1. KGeCl3 (P-1), neutral Cl vacancy (4-fold site), 30-atom cell, from the pure elements: r2SCAN+D3(BJ)-ATM (remark: doubtful: it includes the strain energy of another functional's geometry) ΔE_f 3.03 eV